First-principles data

We ran r2SCAN on Ga_In (3-fold site) in Ba3In5 in P63/mmc, No. 194 (1 in 20) and found that its length of lattice vector a is 6.371 Å, its cell length c is 15.40 Å, its avg. dopant–NN distance (3 neighbors) is 2.880 Å and its relative change in volume per atom is -0.866 %.
We ran r2SCAN on Mg2Cd3ZnTe6 in Cm, No. 8 and found that its length of lattice vector a is 15.12 Å, its b-axis lattice constant is 4.557 Å and its cell length c is 12.94 Å.